According to MACE-MPA-0 (machine-learned potential), Al₆PAs₃Sb₂ (space group P3m1, no. 156) has a polycrystalline shear modulus in the Voigt-Reuss-Hill approximation of 32.60 GPa, a modulus of elasticity (Hill average) of 84.47 GPa, an elastic modulus C11 of 110.3 GPa, an elastic modulus C12 of 49.43 GPa, an elastic modulus C13 of 50.33 GPa and an elastic modulus C33 of 99.03 GPa.

According to PBE+U, V₃O₅F (space group Pc, no. 7) has an E_form of -2.6 eV atom⁻¹.